compound, case, method, remark, result
bare m-ZrO2(-111) surface, "surface O atom (bonded to 2 Zr, and to W of the adsorbate; 0.2 Å above the adsorbate-free surface's top heavy atom) beside reacted WCl6 (split into Cl5W (on O and Zr) and Cl (on Zr)), surface coverage 0.75 nm⁻²", r2SCAN ΔSCF on r2SCAN+rVV10 geometries, "its lab check passed, but had no case like this; other products may be lower; less sure, as electrons probably drifted into a level that the hole pulls down", "O 1s binding energy (referenced to the vacuum level of the adsorbate-free surface, calibrated to one measured line) 536.92 eV; O 1s CLS relative to the substrate component 1.77 eV; O 1s final-state shift vs. the substrate line -0.26 eV"
"hydroxylated monoclinic HfO2(-111) surface (2.3 terminal OH/nm², 2.3 bridging OH/nm²)", "O atom (bonded to C, and to Hf of the surface) of intact adsorbed COS, surface coverage 0.76 nm⁻²", PBEsol ΔSCF on r2SCAN+rVV10 geometries, "its lab check passed, but had no case like this; at best metastable, as a reacted form is lower", "O 1s binding energy (referenced to the vacuum level of the adsorbate-free surface, calibrated to one measured line) 537.02 eV; O 1s CLS relative to the substrate component 1.67 eV"
a-Al2O3 (7.2 OH/nm²), "surface O atom (bonded to H and 2 Al; donating an H bond to O; 2.5 Å below the adsorbate-free surface's top heavy atom) beside intact adsorbed W(CO)6, surface coverage 0.90 nm⁻²", r2SCAN ΔSCF on r2SCAN+rVV10 geometries, "its lab check passed, but had no case like this; one small patch, and a learned potential made the glass; the surface is metastable, as it has a lower form; a bond of the surface opens", "O 1s binding energy (referenced to the vacuum level of the adsorbate-free surface, calibrated to one measured line) 537.72 eV; O 1s CLS relative to the substrate component 1.69 eV; initial-state O 1s chemical shift referenced to the substrate signal 1.25 eV; O 1s final-state shift vs. the substrate line 0.44 eV"
a-InGaZnO4 (6.9 OH/nm²), "surface O atom (bonded to Ga, and to Si of the adsorbate; 0.9 Å below the adsorbate-free surface's top heavy atom) beside the adsorbed product of the step O-Si(OEt)3* + H2O → O-Si(OH)(OEt)2* + EtOH (earlier: Si(OEt)4 binds at O-H and loses OEt as EtOH), surface coverage 0.86 nm⁻²", PBEsol ΔSCF on r2SCAN+rVV10 geometries, "its lab check passed, but had no case like this; one small patch, and a learned potential made the glass; the surface is metastable, as it has a lower form; the product may have lower forms", "O 1s binding energy (referenced to the vacuum level of the adsorbate-free surface, calibrated to one measured line) 535.40 eV; O 1s CLS relative to the substrate component 0.76 eV"
clean hexagonal La2O3(0001), "O atom (bonded to C; O-C 1.15 Å) of intact adsorbed Mo(CO)6, surface coverage 0.83 nm⁻²", PBEsol ΔSCF on r2SCAN+rVV10 geometries, "its lab check passed, but had no case like this; a bond of the surface opens; a little less sure, as it converged slowly", "O 1s binding energy (referenced to the vacuum level of the adsorbate-free surface, calibrated to one measured line) 537.34 eV"
β-Si3N4(0001) with 6.0 OH and 6.0 NH per nm², "surface O atom (bonded to Si, and to Zr of the adsorbate; accepting an H bond from N; 0.1 Å above the adsorbate-free surface's top heavy atom) beside reacted Zr(NEtMe)4 (turned into C12H33N4Zr (with H from the slab, on O)), coverage 0.67 per nm²", HSE06 ΔSCF on r2SCAN+rVV10 geometries, "its lab check passed, but had no case like this; the surface is metastable, as it has a lower form; other products may be lower", "O 1s binding energy (referenced to the vacuum level of the adsorbate-free surface, calibrated to one measured line) 535.52 eV"
"hydroxylated rutile SnO2(110), 4.7 OH_t and 4.7 OH_b per nm²", "surface O atom (bonded to H and Sn, and to Al of the adsorbate; donating an H bond to O; 0.1 Å above the adsorbate-free surface's top heavy atom) beside the adsorbed product of the step O-H* + AlMe3 → O-AlMe2* + CH4, surface coverage 0.78 nm⁻²", PBEsol ΔSCF on r2SCAN+rVV10 geometries, "its lab check passed, but had no case like this; the product may have lower forms", "O 1s binding energy (referenced to the vacuum level of the adsorbate-free surface, calibrated to one measured line) 537.35 eV; O 1s CLS relative to the substrate component 1.41 eV"
OH-terminated α-cristobalite SiO2(101) bearing 4.9 single Si–OH groups per square nanometer, "O atom (in C4H10AlO3; bonded to O and Al; accepting an H bond from O) of the adsorbed product of the step O-AlEt2* + O3 → O-AlEt(OOOEt)* (earlier: AlEt3 monomer binds at O-H and loses Et as C2H6), surface coverage 0.61 nm⁻²", PBEsol ΔSCF on r2SCAN+rVV10 geometries, "its lab check passed, but had no case like this; the product may have lower forms", "O 1s binding energy (referenced to the vacuum level of the adsorbate-free surface, calibrated to one measured line) 537.63 eV; O 1s CLS relative to the substrate component -0.31 eV"
a-Ta2O5 (4.7 OH/nm²), "surface O atom (bonded to 2 Ta, and to Al of the adsorbate; 2.5 Å below the adsorbate-free surface's top heavy atom) beside the adsorbed product of the step O-H* + O-AlEt2* → (O)2AlEt* + C2H6 (earlier: AlEt3 monomer binds at O-H and loses Et as C2H6), surface coverage 0.79 nm⁻²", HSE06 ΔSCF on r2SCAN+rVV10 geometries, "its lab check passed, but had no case like this; one small patch, and a learned potential made the glass; the surface is metastable, as it has a lower form; the product may have lower forms", "O 1s binding energy (referenced to the vacuum level of the adsorbate-free surface, calibrated to one measured line) 536.06 eV; O 1s CLS relative to the substrate component 0.74 eV"
structurally distorted (100)-oriented cubic TaN with a bare surface, "O atom (bonded to H and C, and to Ta of the surface) of intact adsorbed CF3COOH, surface coverage 0.65 nm⁻²", r2SCAN ΔSCF on r2SCAN+rVV10 geometries, "its lab check passed, but had no case like this; the thin slab distorts; the surface is metastable, as it has a lower form; the slab is probably too thin, so it may be 0.4 eV off", O 1s core-level binding energy relative to E_F (calibrated against one experimental peak) 533.35 eV
monoclinic HfO2(010) between W(110) electrodes, O atom (bonded to 3 Hf at 2.07 to 2.16 Å; 4.0 Å from the defect's centre; 4.4 Å into the monoclinic HfO2(010) from the electrode's outer plane) at C on O's site (1.4 Å outside the electrode's outer plane) in a stack, PBEsol ΔSCF on r2SCAN geometries, atoms' shifts narrowly missed their lab check; one small model of the interface; atoms move off their sites; the oxide's binding energies are probably too high, "O 1s BE (vs. E_F, calibrated to one measured line) 530.95 eV"
bare bixbyite In2O3(111), "O atom (bonded to C, and to In of the surface) of intact adsorbed acetic acid, coverage 0.56 per nm²", PBEsol ΔSCF on r2SCAN+rVV10 geometries, "at best metastable, as a reacted form is lower", "O 1s binding energy (referenced to the vacuum level of the adsorbate-free surface, calibrated to one measured line) 535.35 eV; O 1s CLS relative to the substrate component 0.24 eV"